We ran mBEEF on MoFeGa (space group Imm2) (spins up-up-down) and found that its density of states N(E) averaged over approximately EF ± 0.4 eV is 0.508 states/eV per atom, its near-EF spin polarization is 0.30 % and its largest local magnetic moment (spin contribution) is 1.733 μB.

When Bi₂ScBa₇O₂ (space group I4/mmm, #139) is calculated with vdW-DF-cx, the density of states N(E) averaged over approximately EF ± 0.4 eV is 0.784 states/eV per atom.

We ran LDA (VWN) on Bi₅Ga (space group C2/c, #15) (external pressure of 6 GPa) and found that its density of states N(E) averaged over approximately EF ± 0.4 eV is 0.516 states/eV per atom.

We ran r²SCAN on Ga₃AgFe₂ (space group P4/mmm, #123) (↑↓↑↓ spin stacking of (110) planes) and found that its density of states N(E) averaged over approximately EF ± 0.4 eV is 0.507 states/eV per atom and its largest local magnetic moment (spin contribution) is 2.248 μB.

We ran optB88-vdW on Al₅GaCo₆ (space group Cmmm, #65) ((001) biaxial strain, ε = +1%) and found that its density of states N(E) averaged over approximately EF ± 0.4 eV is 0.527 states/eV per atom.

We ran PBEsol on Pd₄Co (space group I4/m, #87) (↑↓↑↓ spin stacking of (110) planes) and found that its density of states N(E) averaged over approximately EF ± 0.4 eV is 1.572 states/eV per atom, its largest local magnetic moment (spin contribution) is 2.072 μB and its energy relative to the ferromagnetically initialized state is 140.2 meV per Co atom.

We ran PBEsol on GaNi₂Mg (space group Pm3̄m, #221) and found that its density of states N(E) averaged over approximately EF ± 0.4 eV is 0.542 states/eV per atom, its Hill shear modulus is 45.99 GPa, its Young's modulus (Voigt–Reuss–Hill average) is 122.7 GPa, its largest normal-mode wavenumber at the simulation cell's Brillouin-zone center is 334.1 1/cm and its VRH Poisson's ratio is 0.334.

When GaPu₃ (space group P4mm, #99) is calculated with PBEsol+SOC, the density of states N(E) averaged over approximately EF ± 0.4 eV is 2.375 states/eV per atom, the largest local magnetic moment (spin contribution) is 3.253 μB and the largest single-atom μ_orb (magnitude) is 1.476 μB.

When Pd₄CaO₈ (space group R3̄m, #166) ((0001) biaxial strain, ε = +3%) is calculated with r²SCAN (remark: doubtful: the average over energy may be far from the value at the Fermi level itself, and can even change the other way), the density of states N(E) averaged over approximately EF ± 0.4 eV is 0.705 states/eV per atom.

When U₃O₈ (triuranium octoxide) (space group Cmmm, #65) (Cmmm symmetry prior to relaxation) is calculated with PBEsol (remark: doubtful), the density of states N(E) averaged over approximately EF ± 0.4 eV is 0.905 states/eV per atom and the near-EF spin polarization is 70.02 %.

We ran PBEsol+SOC on Al₆Fe₅Mn (space group P4/mmm, #123) and found that its density of states N(E) averaged over approximately EF ± 0.4 eV is 1.098 states/eV per atom, its largest local magnetic moment (spin contribution) is 2.153 μB and its largest single-atom μ_orb (magnitude) is 0.045 μB.

When Ir₁₀NbZr (space group C2/m, #12) is calculated with SCAN+rVV10, the density of states N(E) averaged over approximately EF ± 0.4 eV is 0.687 states/eV per atom.